Computed values

compound	symmetry	method	result
tetragonal La3Cu4P4O2	I4/mmm, tetragonal	DFT (r2SCAN)	La 5d orbital occupancy per atom 1.7; lanthanum 5d band centre (filled states only, Fermi level at zero) -3.43 eV; La 4f orbital occupancy per atom 0.2; lanthanum 4f band centre (filled states only, Fermi level at zero) -2.40 eV; Cu 3d orbital occupancy per atom 9.7; copper 3d band centre (filled states only, Fermi level at zero) -3.22 eV
MgTiRh	P4/nmm	DFT (r2SCAN)	Ti 3d orbital occupancy per atom 2.9; titanium 3d band centre (filled states only, Fermi level at zero) -1.68 eV; Rh 4d orbital occupancy per atom 8.5; rhodium 4d band centre (filled states only, Fermi level at zero) -2.93 eV
tetragonal ordered YMg0.8Zn0.2	P4/mmm, tetragonal	DFT (r2SCAN)	Y 4d orbital occupancy per atom 2.5; yttrium 4d band centre (filled states only, Fermi level at zero) -1.18 eV; Zn 3d orbital occupancy per atom 9.9; zinc 3d band centre (filled states only, Fermi level at zero) -7.07 eV
hexagonal Hf2Mn3Ge	P6_3/mmc, hexagonal	DFT (r2SCAN)	Ge 4p orbital occupancy per atom 3.4; germanium 4p band centre (filled states only, Fermi level at zero) -3.66 eV
La3Ag5Al6	Pmmn	DFT (r2SCAN)	Al 3p orbital occupancy per atom 2.3; aluminum 3p band centre (filled states only, Fermi level at zero) -2.57 eV
monoclinic C5H5BrN2	P2_1/c, monoclinic	r2SCAN+rVV10	Br 4p orbital occupancy per atom 5.0; bromine 4p band centre (filled states only, valence band top at zero) -2.96 eV
cubic Sc2PdAu	Fm-3m, cubic	DFT (r2SCAN)	Sc 3d orbital occupancy per atom 1.8; scandium 3d band centre (filled states only, Fermi level at zero) -2.42 eV; Pd 4d orbital occupancy per atom 9.3; palladium 4d band centre (filled states only, Fermi level at zero) -3.43 eV; Au 5d orbital occupancy per atom 9.6; gold 5d band centre (filled states only, Fermi level at zero) -5.45 eV
monoclinic CaLaPdGe2	C2/m, monoclinic	DFT (r2SCAN)	La 5d orbital occupancy per atom 2.0; lanthanum 5d band centre (filled states only, Fermi level at zero) -2.25 eV; La 4f orbital occupancy per atom 0.2; lanthanum 4f band centre (filled states only, Fermi level at zero) -1.54 eV; Pd 4d orbital occupancy per atom 9.3; palladium 4d band centre (filled states only, Fermi level at zero) -3.14 eV
tetragonal La3MgIn12	P4/mmm, tetragonal	DFT (r2SCAN)	La 5d orbital occupancy per atom 2.5; lanthanum 5d band centre (filled states only, Fermi level at zero) -2.11 eV; La 4f orbital occupancy per atom 0.1; lanthanum 4f band centre (filled states only, Fermi level at zero) -1.16 eV; In 5s orbital occupancy per atom 1.2; indium 5s band centre (filled states only, Fermi level at zero) -5.12 eV
Nb10Ga3Sn3	Fmm2	DFT (r2SCAN)	Sn 5s orbital occupancy per atom 1.2; tin 5s band centre (filled states only, Fermi level at zero) -8.36 eV; Sn 5p orbital occupancy per atom 2.8; tin 5p band centre (filled states only, Fermi level at zero) -3.24 eV
Ti5VN3	Cmmm	DFT (r2SCAN)	Ti 3d orbital occupancy per atom 2.8; titanium 3d band centre (filled states only, Fermi level at zero) -2.17 eV; V 3d orbital occupancy per atom 3.8; vanadium 3d band centre (filled states only, Fermi level at zero) -1.98 eV; N 2p orbital occupancy per atom 4.1; nitrogen 2p band centre (filled states only, Fermi level at zero) -5.53 eV
hexagonal Ba5Sb3Cl	P6_3/mcm, hexagonal	r2SCAN+rVV10	Ba 5p orbital occupancy per atom 6.0; barium 5p band centre (filled states only, valence band top at zero) -14.10 eV; Sb 5s orbital occupancy per atom 1.8; antimony 5s band centre (filled states only, valence band top at zero) -8.35 eV; Sb 5p orbital occupancy per atom 4.9; antimony 5p band centre (filled states only, valence band top at zero) -1.56 eV
triclinic C7H7BrN2O	P-1, triclinic	r2SCAN+rVV10	C 2p orbital occupancy per atom 2.6; carbon 2p band centre (filled states only, valence band top at zero) -5.59 eV; H 1s orbital occupancy per atom 0.6; hydrogen 1s band centre (filled states only, valence band top at zero) -6.17 eV; O 2p orbital occupancy per atom 4.6; oxygen 2p band centre (filled states only, valence band top at zero) -3.49 eV
monoclinic CoZnSb6	C2/m, monoclinic	r2SCAN+rVV10	Co 3d orbital occupancy per atom 8.0; cobalt 3d band centre (filled states only, Fermi level at zero) -1.88 eV; Zn 3d orbital occupancy per atom 9.9; zinc 3d band centre (filled states only, Fermi level at zero) -7.62 eV; Sb 5s orbital occupancy per atom 1.8; antimony 5s band centre (filled states only, Fermi level at zero) -9.39 eV
tetragonal ordered BaPd2Sb0.5As1.5	P-4m2, tetragonal	DFT (r2SCAN)	Ba 5p orbital occupancy per atom 6.0; barium 5p band centre (filled states only, Fermi level at zero) -13.30 eV; Pd 4d orbital occupancy per atom 9.3; palladium 4d band centre (filled states only, Fermi level at zero) -3.13 eV; Sb 5s orbital occupancy per atom 1.7; antimony 5s band centre (filled states only, Fermi level at zero) -9.44 eV
orthorhombic Nb2As	Pmma, orthorhombic	DFT (r2SCAN)	Nb 4d orbital occupancy per atom 4.3; niobium 4d band centre (filled states only, Fermi level at zero) -2.69 eV; As 4s orbital occupancy per atom 1.4; arsenic 4s band centre (filled states only, Fermi level at zero) -12.66 eV; As 4p orbital occupancy per atom 3.5; arsenic 4p band centre (filled states only, Fermi level at zero) -4.93 eV